First-principles data

Crystal & Case & Theory & Remark & Energy of segregation from the same kind of site in bulk Al₃Sc to the most stable site (negative if bound) [eV] \\
\hline
Mo on the Sc site at the Σ11 (113)[11̄0] symmetric tilt GB in L1_2 Al₃Sc & segregant areal density 0.9 nm^-2 & RPBE & not checked against measurements & -0.75 \\